r2SCAN meta-GGA predicts that Ti2CrNa2Se6 (space group P-1, triclinic) has an electron mass (at 9° from a) of 1.0 m_e, an electron mass (at 8° from the normal to the ac plane) of 2.6 m_e and an electron mass (at 4° from c) of 8.1 m_e.